Simulation summary

formula  system  functional  remark  solute segregation energy, referenced to a substitutional site in bulk NiAl (negative values favour segregation) [eV]
Ni substituting for Al at the Σ5 (210)[001] symmetric tilt grain boundary in NiAl with the CsCl structure  substituting on the most compressed Al site, one antisite atom per 0.73 nm²  r2SCAN  not checked against measurements  -0.12